First-principles data

VPd₅ (Cmmm), -2.4% (100) biaxial strain by r²SCAN → near-EF spin polarization 47.32 %, max. atomic spin moment ms 1.507 Bohr magnetons, strain energy 10.75 meV per atom, mean in-plane stress σ∥ (positive = tensile) -5.244 GPa
Rb2SeI6 (Fm-3m) by SCAN → CBM effective mass 0.23 m_0